First-principles data

SnMn₃Ge₂ (P6/mmm) was studied in optB86b-vdW, where its ΔE_f equals -0.1 eV per atom.
Within r2SCAN, Zr₄O (Pm3̄m) (remark: without LO-TO splitting) is found to have a top zone-centre optical mode of 440 cm-1.
Within MACE-MPA-0 (machine-learned potential), TaIr5 (C2/m) is found to have a B_0 of 372 GPa.
SnPd₂Cu (Fm3̄m) was studied in RPA@r²SCAN, where its ΔE_f equals -0.5 eV per atom.
Within mTASK, Be₂CdRbCsO₄ (Cm) is found to have an electron effective mass of 0.52 m₀.
Within r2SCAN, HfCd₂O₄ (C2/m) is found to have a mean atomic volume of 14 Å3/atom.
Within MACE-MPA-0 (machine-learned potential), PtNb₅ (Cmmm) (remark: without LO-TO splitting) is found to have a top zone-centre optical mode of 217 cm-1.
Within PBEsol+U, Y₂LiO₃H (Immm) is found to have a harmonic mean of the directional hole effective masses of 0.756 m₀.